First-principles data

crystal & case & functional & remark & lg(k/s⁻¹) at 100 °C & lg(k/s⁻¹) at 200 °C & lg(k/s⁻¹) at 300 °C & lg(k/s⁻¹) at 400 °C \\
\hline
amorphous Ta2O5 with 4.7 OH per nm² & reaction O-H* + O-AlEt2* → (O)2AlEt* + C2H6 (later ligand exchange; following O-H* + AlEt3 → O-AlEt2* + C2H6; the grafted Al is bonded to one O and one OH of the surface), 1.27 nm² cell & transition-state theory on r2SCAN+rVV10 & this method missed its lab check on barriers; one patch of a glass that a learned potential made & 0.5 & 3.1 & 4.8 & 5.9 \\